{"formula": "nickel gold indium antimonide (Ni2AuInSb)", "sg": "P3m1", "case": "(11-20) slab, thickness t = 4.2 Å", "xc": "r2SCAN", "avg. NN distance r_NN [Å]": 2.548, "distance between the top and bottom atomic planes of the slab [Å]": 2.635, "closest atom–atom distance [Å]": 2.492}
{"formula": "InSiTe3", "case": "2D slab", "xc": "PBEsol", "electron band mass [m_0]": 0.30}
{"formula": "chalcopyrite CdSiAs2", "case": "substitutional Rh on the Si site (Rh_{Si}), on 1 of 8 sublattice sites", "xc": "PBEsol+DMFT", "highest long-lived on-site d-electron moment in the paramagnetic (PM) phase [μ_B]": 0.134, "largest instantaneous d-shell magnetic moment [μ_B]": 1.167}
{"formula": "Mg2Rh intermetallic", "sg": "Cmcm", "case": "(001) slab, thickness t = 13.4 Å", "xc": "r2SCAN", "density of states N(E) averaged over approximately E_F ± 0.2 eV [states/eV per atom]": 0.339}
{"formula": "WMoNi2", "sg": "P4/mmm", "xc": "r2SCAN", "density of states N(E) averaged over approximately E_F ± 0.4 eV [states/eV per atom]": 0.920}
{"formula": "Ca2PbBr6", "sg": "C2/m", "xc": "SevenNet-l3i5+D3(BJ) (machine-learned potential)", "E_f [eV atom⁻¹]": -1.90}
{"formula": "VPt8", "sg": "I4/mmm", "xc": "MS-B86bl", "density of states N(E) averaged over approximately E_F ± 0.4 eV [states/eV per atom]": 0.999}
{"formula": "Ta2TiSiC4", "sg": "P3m1", "case": "substitutional Bi on the Ta site (Bi_{Ta}) (site 1 of 2), on 1 of 8 sublattice sites", "xc": "MS1", "density of states N(E) averaged over approximately E_F ± 0.4 eV [states/eV per atom]": 0.327}